DFT results

DFT (r2SCAN) run on Al4C2SeS (I-4) finished: density ρ = 3.19 g cm⁻³, formation energy with respect to competing phases = 8 meV/atom, atomisation energy per atom = 5.02 eV per atom
DFT (r2SCAN) run on ZrAs (I41md) finished: density ρ = 6.70 g cm⁻³, atomisation energy per atom = 5.48 eV per atom, Fermi-level density of states = 0.346 per eV per atom
DFT (r2SCAN) run on Co7Ti2 (Fmmm) finished: density ρ = 7.83 g cm⁻³, formation energy with respect to competing phases = 36 meV/atom, atomisation energy per atom = 4.87 eV per atom, Fermi-level density of states = 0.85 per eV per atom
DFT (r2SCAN) run on GaTa2H (P63/mmc), no spin finished: density ρ = 13.44 g cm⁻³, atomisation energy per atom = 5.40 eV per atom, Fermi-level density of states = 0.34 per eV per atom